We ran harmonic free energies on rev-vdW-DF2 on H-covered HfN(100) surface with Hf/N termination (atomic H adlayer) (1.03 nm² cell) (remark: not checked against measurements; rough, and ignores reactions) and found that its equilibrium adlayer density at 200 °C in 10 Pa H2 is 0.0 per nm², its equilibrium adlayer density at 300 °C in 10 Pa H2 is 0.0 per nm² and its equilibrium adlayer density at 400 °C in 10 Pa H2 is 0.0 per nm².
When the reaction Ni(iPr-amd)* + H* → Ni* + HiPr-amd* on Al/Ni-terminated NiAl(110) (HiPr-amd: N,N'-diisopropylacetamidine, iPr-amd: N,N'-diisopropylacetamidinate) is calculated with r2SCAN+rVV10//rev-vdW-DF2 (remark: the same calculation in rev-vdW-DF2 missed its lab check; the saddle is only one stage's, and another may be higher; a much lower path may exist; DFT didn't follow the whole path), the E_TS − E_IS, with the reactants adsorbed separately as the initial state is 1.66 eV.
We ran optB88-vdW//rev-vdW-DF2 on cyclo[CH2CH2CH2CH2CH2CH2] adsorbed on Al-terminated γ-TiAl(110) (remark: the same calculation in rev-vdW-DF2 missed its lab check on binding energies) and found that its harmonic Gibbs free energy of adsorption at 10 Pa and 200 °C is 0.60 eV, its harmonic Gibbs free energy of adsorption at 10 Pa and 300 °C is 0.82 eV and its harmonic Gibbs free energy of adsorption at 10 Pa and 400 °C is 1.03 eV.
When the band of the rock of CH3 bonded to O (6 modes per cell) at the reacting site after the step O-H* + Hf(OMe)4 → O-Hf(OMe)3* + MeOH on hydroxylated α-cristobalite SiO2(101) (single silanols, 4.9 OH/nm²) (1.6 nm² cell) is calculated with DFT (PBEsol) (remark: such values missed their lab check in r2SCAN+rVV10; the product may have lower forms), the intensity-weighted ⟨ν̃_harm⟩ is 1138 cm⁻¹.
We ran CCSD(T)//ωB97X-D3(BJ) on OH⁻ formation from TiF(OH)3 by gas-phase DEA with loss of neutral TiF(OH)2 (remark: not checked against measurements) and found that its thermochemical threshold at 0 K is 2.81 eV.
When the reaction [C2H3O2]* + HfCl4 → Cl* + [C2H3O2]HfCl3* at a full inhibitor layer of acetic acid (bound by AcOH → C2H3O2* + ½ H2; 6.8 per nm²), less one molecule per cell, on bare Co(0001) (1.47 nm² cell) is calculated with rev-vdW-DF2//r2SCAN+rVV10 (remark: not checked against measurements; from a constrained structure, not a true saddle), the energy of the transition state with respect to the separated reactants is -1.82 eV and the reaction barrier from the adsorbed state is 0.36 eV.
When wurtzite-structure AlN containing 8.33 at.% zinc and 8.33 at.% hafnium relative to total cations ((0001) film at -2% biaxial strain, one quasi-random Al40Zn4Hf4N48 cell) is calculated with r2SCAN+rVV10 (remark: not checked against measurements), the unit-cell edge length a is 3.098 angstrom and the c-axis lattice constant is 5.077 angstrom.
When a free-standing 1.42 nm thick (100) film of Mo (Im-3m) (9 atomic layers, 300 K, current along [001]) is calculated with PBEsol + non-self-consistent spin-orbit coupling on rescaled r2SCAN geometries (remark: not checked against measurements), the ballistic-limit G/W is 16.7 G₀/nm, the ballistic conductance normalised to cross-sectional area is 0.921 ×10¹⁵ S/m², the ballistic G/A as a fraction of the bulk value is 0.711 and the σ/σ_bulk in the constant relaxation time approximation with τ = τ_bulk is 0.389.
When Si-Si scission by NH3(aq) (Si model cluster: Si(SiH3)F2-SiH3) (3 further explicit waters, etchant at 1 mol/L, associative path) is calculated with r2SCAN-D4/SMD//B3LYP-D4 (remark: this method missed its lab check), the activation free energy at 25 °C (largest rise from the reactants or any earlier minimum, on or off the pathway) is 105.5 kJ/mol and the log₁₀(k_TST/s⁻¹) per bond (25 °C, [etchant] = 1 M) is -5.7.
When gaseous Ni(iPr-fmd)2 (iPr-fmd: N,N'-diisopropylformamidinato) is calculated with ωB97M(2)//PBE0-D3(BJ) (remark: a ground state's spin is unsure), the E(S = 1) − E(S = 0) is 64.3 kJ/mol.
We ran r2SCAN molecular dynamics on the recoil ejection of F from the surface of initially clean Si(100)-p(2×2) (asymmetric dimers) with 1.7 F/nm² added (kick along the outward normal to the F atom, which has 1 F-Si bond to the surface and is outermost, 1.18 nm² cell at 0 K) (remark: this method missed its lab check on differences between elements' cohesive energies) and found that its threshold energy for recoil ejection is 6.68 eV and its threshold recoil energy as a multiple of the removal energy without relaxation is 1.16.
We ran DD-r2SCAN on Na_{Ga} in wurtzite GaN (net spin 1 μB at charge -1 and 0 μB at charge -2) (remark: such barriers missed their lab check, and real ones can be far lower) and found that its classical barrier for electron capture at charge state -1 (configuration-coordinate diagram) is 0.77 eV, its electron capture barrier from Marcus theory (initial charge state -1) is 0.98 eV and its nonradiative hole capture barrier in the Marcus approximation, charge state -2 before capture is 0.35 eV.
We ran r2SCAN+rVV10 on tetrakis(tert-butoxo)hafnium adsorbed on a full inhibitor layer of butylphosphonic acid (bound by BuPO3H2 + OH* → PC4H10O3* + H2O; 3.3 per nm²), less one molecule per cell, on amorphous HfO2 with 6.7 OH per 100 Å² of surface (1.19 nm² cell) (remark: crowded by its periodic images; one patch of a glass that a learned potential made) and found that its minimum O(molecule)–H(inhibitor) distance is 1.83 angstrom, its Δz of the precursor's Hf from the undisturbed layer's top heavy atom, positive above it is 0.3 angstrom and its net QTAIM (Bader) charge of the adsorbed species is 0.05 e.
We ran HSE06 on r2SCAN geometries on GaN (P63mc) with Ge on 6.25% of the Ga sites (2.7×10²¹ cm⁻³) (periodic array of neutral dopants, at the undoped r2SCAN lattice, no spin-orbit coupling) (remark: not checked against measurements) and found that its penetration of the Fermi level into the rigid conduction band of the undoped host filled with as many electrons is 1.897 eV and its rigid-band density of states at the Fermi level of the undoped host at the same electron concentration is 3.6e+21 per eV per cm³.
We ran LAK + Landauer transport on the fcc Cu (bottom) / fcc Ir (top) interface on (111) planes (the lowest in energy of 3 small samples, listed from the bottom up, matched at 13:12 surface cells, strained by up to 1.7%, each crystal's close-packed rows turned from the last one's by 16°, with about 25% of the atoms exchanged at random between the two interfacial planes) (remark: the same calculation in r2SCAN missed its lab check on sharp joins of pure metals; the mixing is imposed, and needn't be stable) and found that its specific resistance is 0.703 fΩ m², its average electron reflection coefficient, incident from the bottom Cu is 36.3 %, its R̄ (incident from top Ir) is 63.2 % and its G/A (Landauer) is 0.7078 ×10¹⁵ S/m².
When an Sc_Al + V_N complex at the (10-10)-plane 180° domain wall in wurtzite AlN (the zigzag inversion boundary IDB*, charge +1, defect at (0.333, 0.667, 0) and (-0.333, 0.333, 0) of the non-polar parent's cell, one defect per 93 Å² of wall, wall moving held flat) is calculated with r2SCAN+rVV10 (remark: not checked against measurements; uncorrected for its images' field, which can attract the wall), the overall activation energy for the domain wall to cross the defect, easier direction is 3.422 eV and the overall DW propagation barrier across the defect site (harder direction) is 3.460 eV.
When an O atom (neighbours Zn at 1.90 Å (which has 4 O), Zn at 1.92 Å (4 O), Zn at 1.92 Å (3 O), Zn at 2.08 Å (3 O); 2.48 Å from the defect) with the most spin in its sphere at an O vacancy holding two H (charge +1; as two H on metals; the missing O was bonded to 4 Zn; nearest metals Zn at 1.8 Å, Zn at 2.1 Å, Zn at 2.5 Å, Zn at 2.8 Å and Ga at 3.4 Å) in amorphous InGaZnO_x (In/Ga/Zn molar ratio 1/3/6) is calculated with LAK on r2SCAN geometries (remark: a learned potential made the glass; the structure isn't a minimum in HSE06; this form is never the stable one in HSE06), the s-projected atomic spin population (PAW sphere) is 0.004 electrons and the on-site p spin magnetisation within the PAW radius is 0.189 electrons.
When the reaction Si-N + H2 → Si-H + H-N of one molecule with one Si-N bond in amorphous phase of Si2N2O (at one 1.75 Å bond picked as typical, with the attacked Si bonded to 1 O and 3 N, and the leaving N to 3 Si at angles of 119° and 132° to the bond) is calculated with r2SCAN+rVV10 (remark: not checked against measurements; a learned potential made the glass), the pre-reaction complex (PRC) formation energy from the free gas molecule and the empty glass host is 0.44 eV.
We ran rev-vdW-DF2 on SiBrCl3* → SiBrCl2* + Cl* on C49 TiSi2(021) (Si-terminated, a < c < b setting) (remark: this method missed its lab check) and found that its forward activation barrier from the adsorbed reactant is 0.56 eV and its transition-state level on the energy profile, with the gas-phase reactant as zero is 0.18 eV.
We ran HISS on O_i point defect near the interface of a-HfO2 on a-InGaZnO4 (0.5 Å into the amorphous HfO2 from interface 1, bonded to 1 O + 1 Zn at charge +2, bonded to 1 Hf + 1 In + 1 Zn at charge -2) (remark: one site in one model; a metastable level in HSE06; includes a wider rearrangement of the stack; the defect moves or rebonds away from this site; not converged with the cell's size; its depth differs with its charge; the same calculation in HSE06 missed its lab check) and found that its (-1/-2) charge transition level above the VBM of amorphous InGaZnO4 is 1.61 eV.
We ran LAK + Boltzmann transport with a constant mean free path on B2CI5La4 (C2/m) (r2SCAN structure, axes b < c < a) (remark: the same calculation in r2SCAN missed its lab check; without dispersion, so weakly bound layers or chains may lie too far apart; a component's sign depends on the scattering that is assumed; so anisotropic that a polycrystal's value can lie far from the mean; numerically unsure, as it hardly conducts in one direction) and found that its direction-averaged initial slope dρ_H/dB of the ordinary Hall resistivity at 295 K (negative if electron-like) is -245 ×10⁻¹⁰ m³/C.
We ran DFT (r2SCAN) on an O atom (bonded to 1 In, 2 Ga and 1 Zn; 3.86 Å from the defect) at an O vacancy holding one H (charge +1; as H on metal; the missing O was bonded to 2 Ga and 2 Zn; nearest metals Zn at 1.7 Å, Ga at 1.7 Å, Ga at 2.3 Å, Zn at 2.6 Å and Zn at 3.6 Å) in InGaZnO4 (amorphous) (remark: not checked against measurements; a learned potential made the glass; without the cell's charged background, about 0.2 eV higher per unit of positive charge; with the core hole its sign may differ) and found that its initial-state O 1s binding energy relative to the average for oxygen in the defect-free film is 0.48 eV and its O 1s binding energy shift in the initial-state approximation, relative to the same atom without the defect is 0.25 eV.
When the reaction SiH3CH2CHCH2* → SiH2CH2CHCH2* + H* on Ni/Si-terminated NiSi(111) is calculated with rev-vdW-DF2, the d_TS(Si-H), breaking bond is 1.64 angstrom, the modulus of the imaginary harmonic frequency of the transition structure on a rigid slab is 61 cm⁻¹, the net charge on the adsorbate at the saddle point (Bader partitioning) is -1.14 e and the ZPE correction to E_a,fwd is -0.01 eV.
When the gas-phase ion-pair formation e⁻ + Ru(CO)4(OH2) → Ru(CO)3(OH2)⁻ (as loosely held pieces) + CO⁺ + e⁻ is calculated with PBE0-D3(BJ)//ωB97X-D3(BJ) (remark: not checked against measurements), the thermochemical threshold at 0 K is 13.87 eV.
We ran RPBE//PBE0-D3(BJ) on the gas-phase reaction BH3 → BH2 + H (remark: not checked against measurements) and found that its molar reaction enthalpy at 298 K is 414.7 kJ/mol.
We ran LAK on r2SCAN geometries on an O atom (bonded to 1 Ga and 2 Zn; 3.21 Å from the defect) at an O vacancy holding two H (charge +2; as one H on metal and a hydroxyl; the missing O was bonded to 1 In, 2 Ga and 1 Zn; nearest metals Zn at 1.8 Å, In at 2.0 Å, Ga at 2.4 Å, Ga at 2.8 Å and Ga at 3.2 Å) in amorphous InGaZnO_x (In/Ga/Zn molar ratio 1/2/1) (remark: such values missed their lab check; a learned potential made the glass; includes a lasting rearrangement of the glass) and found that its ¹⁷O quadrupole coupling constant (C_Q) is 4.63 MHz.
We ran a collision-limit estimate on CCSD(T)//PBE0-D3(BJ) with Lindemann falloff on the gas-phase reaction MoO2Cl → MoOCl + O (remark: not checked against measurements) and found that its log10 of the upper-bound rate coefficient in s⁻¹ (300 °C, 100 Pa N2 buffer gas) is -40.8.
We ran r2SCAN+rVV10//rev-vdW-DF2 on HCHO adsorbed on Si-terminated hexagonal MoSi2(10-11) (remark: the same calculation in rev-vdW-DF2 missed its lab check on binding energies) and found that its harmonic Gibbs free energy of adsorption at 10 Pa and 200 °C is -0.88 eV, its harmonic Gibbs free energy of adsorption at 10 Pa and 300 °C is -0.62 eV and its harmonic Gibbs free energy of adsorption at 10 Pa and 400 °C is -0.37 eV.
We ran a collision-limit estimate on ωB97M-V//PBE0-D3(BJ) on the gas-phase reaction [GaMe2(OiPr)]2 → 2 GaMe2(OiPr) (remark: not checked against measurements) and found that its log10 of an upper bound on the high-pressure rate constant in s⁻¹ at 200 °C is -0.3, its log10 of an upper bound on the high-pressure rate constant in s⁻¹ at 300 °C is 3.4 and its log10 of an upper bound on the high-pressure rate constant in s⁻¹ at 400 °C is 5.9.
When the reaction Ru(tmm)(CO)3 → Ru(tmm)(CO)2* + CO (Ru(tmm)(CO)3 = tricarbonyl(trimethylenemethane)ruthenium) at a full inhibitor layer of butylphosphonic acid (bound by BuPO3H2 + OH* → PC4H10O3* + H2O; 3.4 per nm²) on amorphous TiO2 with 4.1 OH per 100 Å² of surface (1.46 nm² cell, gas at 10 Pa) is calculated with transition-state theory on ωB97M-V//r2SCAN+rVV10 (remark: not checked against measurements; one patch of a glass that a learned potential made; with estimated vibrations), the log10 of the net rate per site in s⁻¹ at 150 °C, ignoring competing reactions is -19.7, the log10 of the net rate per site in s⁻¹ at 250 °C, ignoring competing reactions is -16.1 and the log10 of the net rate per site in s⁻¹ at 350 °C, ignoring competing reactions is -13.7.
When the reaction N-H* + Ti(NMe2)4 → N-Ti(NMe2)3* + HNMe2 (Ti(NMe2)4 = tetrakis(dimethylamido)titanium) on amorphous Si3N4 with 4.3 NH2 and 4.3 NH per nm² (1.16 nm² cell, gas at 10 Pa) is calculated with transition-state theory on r2SCAN+rVV10 (remark: this method missed its lab check on sticking probabilities; its edge-sharing tetrahedra may be unusually reactive; one patch of a glass that a learned potential made; the slab has a lower form), the activation energy for reaction out of the adsorbed state from the Arrhenius equation at 250 °C is 0.42 eV, the log10(A / s⁻¹) for the reaction from the adsorbed state at 250 °C is 10.4, the log10 of the rate constant from the adsorbed state in s⁻¹ at 250 °C is 6.3, the log10 of the rate constant of the reverse reaction in s⁻¹ at 250 °C is 10.2 and the base-10 logarithm of the reactive sticking coefficient, 250 °C is -4.2.
When the antipolar Pbca phase of ZrO2 with Mg substituted on 3.12% of the cation sites and 1.56% of the O sites vacant for charge compensation (clamped to the polar phase's (001) plane at -2% biaxial strain, in its own lowest orientation, one quasi-random Zr31MgO63 cell) is calculated with DFT (r2SCAN) (remark: not checked against measurements), the relative energy with respect to the ferroelectric Pca2_1 film is -36.4 meV per formula unit.